Formula, Symmetry, Case, Method, Result, experiment
BiSbSe2Te, -, sheet, DFT-PBEsol, unit-cell parameter a 4.136 Å; z_max − z_min of the atomic positions 7.190 Å, -
CoAg, "P-6m2, #187", -, DFT-PBEsol, unit-cell parameter a 2.665 Å; unit-cell parameter c 4.479 Å; crystal density 10.05 g/cc; average distance from each atom to its closest neighbor 2.665 Å; shortest interatomic contact 2.665 Å, -
A15 Ta3Au, -, -, DFT-PBEsol, unit-cell parameter a 5.172 Å, a = 5.222 Å (Cr3Si type)
SnSi2Ge3, "P3m1, #156", "arsenic-on-germanium substitution (As_Ge) (next to 1 Si and 3 Sn), 1-in-12 replacement", DFT-PBE, "unit-cell parameter a 4.098 Å; unit-cell parameter c 10.12 Å; doped-site bond distance d_avg, averaged over the 4 nearest neighbours 2.607 Å; volume change per atom 0.363 %", -